When a sheet of VSSe (two layers, turned 180°, Se over Se) is calculated with PBE+D3(BJ) (remark: doubtful), the work function φ is 5.49 eV. When Co2Pd2BiSbAs2 (No. 25) (1 + 1 superlattice) is calculated with WC, the average DOS within approximately ±0.4 eV of the Fermi level is 0.713 states/eV per atom. We ran DFT-HSE06 on V2SSeTe2 (No. 156) and found that its largest on-site spin moment is 1.174 μB. We ran MACE-MPA-0 (machine-learned potential) on ZnHgHf2O6 (No. 155) (1 + 1 superlattice) and found that its ΔE_f is -2.56 eV/atom.